First-principles data

Task: estimate the rev-vdW-DF2 result for Mo(N(CH3)2)3 adsorbed on Mo(321).
Answer: d_min(Mo_ads-Mo_surf) 2.48 Å, shortest N-Mo distance (adsorbate N, surface Mo) 2.14 Å, shortest C-Mo distance (adsorbate C, surface Mo) 2.59 Å, r_max(Mo–N), adsorbate-internal bonds 2.37 Å and r_max(C–N), adsorbate-internal bonds 1.48 Å

Task: estimate the rev-vdW-DF2 result for Mo(N(CH3)2)N adsorbed on Mo/N-terminated β-Mo2N(001).
Answer: d_min(Mo_ads-Mo_surf) 2.64 Å, shortest N-Mo distance (adsorbate N, surface Mo) 1.97 Å, r_max(Mo–N), adsorbate-internal bonds 2.18 Å and d_C–N of the adsorbed species 1.47 Å